DFT (LDA) gives tetragonal Zr3SnO8 in I-42m (remark: doubtful: it includes the strain energy of another functional's geometry) an energy of formation of -3.3 eV per atom.